Simulation summary

Within DFT (r2SCAN), CsGeBiBr₆ [No. 149] is found to have a mean atomic volume of 42.2 Å3/atom.
Within SG4, CuS₂F [No. 20] is found to have a mean atomic volume of 15.3 Å3/atom.
Within DFT (r2SCAN), Hg₃Cd₂S₅ [No. 160] is found to have a mean atomic volume of 25.9 Å3/atom.
Within HSE12, AgVF₆ [No. 148] is found to have a mean atomic volume of 16.7 Å3/atom.
AgCSe₃ [No. 167] was studied in DFT-PBEsol, where its mean atomic volume equals 21.3 Å3/atom.
Within DFT-PBEsol, V3PdCu [I4mm] (+1.5% biaxial strain in the (001) plane) is found to have a mean atomic volume of 13.1 Å3/atom.
Y2NiPtGa4Al8 [I4/mmm] was studied in SevenNet-l3i5 (machine-learned potential), where its mean atomic volume equals 18.0 Å3/atom.
In₄Ga₂Se₅S [No. 156] (at 8 GPa) was studied in PET-OMat-S+D3(BJ) (machine-learned potential), where its mean atomic volume equals 23.0 Å3/atom.